DFT results

[PBEsol] CoAl in P-6m2: unit-cell parameter a = 2.704 Å, lattice constant c = 3.755 Å, mass density = 5.999 g/cc, mean nearest-neighbour (NN) spacing = 2.442 Å, min. internuclear distance = 2.442 Å; vs expt.: CoAl (B2, Pm-3m): density = 6.14 g/cm³ (from lattice parameters)
[PBE] Be4PdZn in F-43m, Al dopant on a Zn site (AlZn), 1 in 4: unit-cell parameter a = 6.191 Å, mean dopant-site bond length (CN = 16) = 2.591 Å, change in average atomic volume = 0.224 %